First-principles data

a 180°-twisted heterobilayer of MgCl2 atop ZrS2 sliding from the stacking sequence AbC AcB to AbC BaC (anion positions in capital letters, lowest plane first, strained to remove the lattice mismatch) was studied in HSE06-D3(BJ) on r2SCAN+rVV10 geometries (remark: not checked against measurements), where its Δ(V_vac,top − V_vac,bottom) equals 0.1 mV and its magnitude of ΔP_2D/2 on switching (out-of-plane dipole per unit area) equals 0.001 pC/m. Within rev-vdW-DF2, the reaction Ni(iPr-amd)2* → Ni(iPr-amd)* + iPr-amd* on Al-terminated Ni2Al3(10-11) (iPr-amd: N,N'-diisopropylacetamidinate) (remark: this method missed its lab check) is found to have an intrinsic activation energy of the surface step, from the adsorbed reactant of 0.58 eV and a transition-state level on the energy profile, with the gas-phase reactant as zero of -4.61 eV. Within r²SCAN, a Ga atom (bonded to 4 O; 3.35 Å from the defect) at an O vacancy holding one H (charge -1; as H on metal; the missing O was bonded to 3 Ga; nearest metals Ga at 1.5 Å, Ga at 1.8 Å, Ga at 2.2 Å, Ga at 3.3 Å and Ga at 3.4 Å) in amorphous-phase Ga2O3 (remark: not checked against measurements; a learned potential made the glass; metals trap two of the electrons; without the cell's charged background, about 0.2 eV higher per unit of positive charge; with the core hole its sign may differ) is found to have an initial-state Ga 1s binding energy relative to the average for gallium in the defect-free film of -0.07 eV and an initial-state contribution to the Ga 1s binding energy shift, referenced to the same atom with no defect present of -0.21 eV. An O atom (neighbours Ga at 1.85 Å (which has 4 O), In at 2.10 Å (5 O), In at 2.18 Å (6 O); 3.98 Å from the defect) at an O vacancy (charge +2; the missing O was bonded to 3 Ga; nearest metals Ga at 2.0 Å, Ga at 2.2 Å, Ga at 2.3 Å, Ga at 3.2 Å and In at 3.5 Å) in indium gallium oxide (amorphous, 1 In per 1 Ga) was studied in LAK with a full core hole on r2SCAN geometries (remark: such values missed their lab check; a learned potential made the glass), where its change in oxygen K-edge X-ray absorption onset energy from that of the same atom without the defect equals 0.34 eV and its change in oxygen K-edge X-ray absorption centroid energy from that of the same atom without the defect equals -0.07 eV. Within HISS, the Cr_Zn defect in zinc-blende ZnS (space group F-43m, cubic) (N↑ − N↓ equivalent to 3 μB at q = +1 and 4 μB at q = 0) (remark: such values missed their lab check) is found to have a Franck–Condon shift dFC in charge state +1, from the geometry of charge state 0 of 0.52 eV, a Huang–Rhys factor in charge state +1, starting from the geometry of charge state 0 of 20, an energy of the effective phonon mode at charge +1, 1D configuration coordinate for the +1/0 transition of 25 meV, a Franck–Condon shift dFC in charge state 0, from the geometry of charge state +1 of 0.54 eV, a Huang–Rhys factor in charge state 0, starting from the geometry of charge state +1 of 21 and an energy of the effective phonon mode at charge 0, 1D configuration coordinate for the +1/0 transition of 25 meV. An O atom (bonded to 2 In and 2 Ga; 2.78 Å from the defect) at an O vacancy with one H 4.0 Å away (charge -1; as H on metal; the missing O was bonded to 4 In; the metals nearest to the vacant site are In at 1.7 Å, In at 1.9 Å, In at 2.0 Å, Zn at 3.7 Å and Ga at 3.8 Å) in a-InGaZnO (In:Ga:Zn = 4:1:1) was studied in HSE06 on r2SCAN geometries (remark: such values missed their lab check; a learned potential made the glass; metals trap two of the electrons, and in HSE06 such forms are almost never as stable as charge +1), where its NQCC C_Q for ¹⁷O equals 4.41 MHz. the reaction Ru(EtCp)2* → Ru(EtCp)* + (EtCp)* on Al-terminated RuAl(100) precovered with 2.5 CH3 per nm² (1.61 nm² surface supercell) was studied in rev-vdW-DF2 (remark: this method missed its lab check on clean surfaces' barriers; the saddle has no imaginary mode on a rigid slab; DFT didn't follow the whole path), where its intrinsic activation energy of the surface step, from the adsorbed reactant equals 2.34 eV and its transition-state level on the energy profile, with the gas-phase reactant as zero equals 1.28 eV. Within HSE06, the Tc_Al defect in alpha-Al2O3 (space group R-3c, rhombohedral) (charge +2, spin 1, about C1 symmetry, nucleus: O with 3 Al at 1.91 to 2.07 Å and 1 Tc at 1.99 Å, 1.99 Å from the atom with the most spin) is found to have a ¹⁷O Fermi contact term of -1.51 MHz, an anisotropic part b of the ¹⁷O hyperfine interaction (A∥ = a_iso + 2b) of -3.45 MHz, a quadrupolar coupling constant χ of oxygen-17 of 3.30 MHz, a η of 0.47, an atomic spin population (Voronoi partitioning) of 0.038 electrons and a p-projected spin magnetization within the atom's PAW sphere of 0.018 electrons.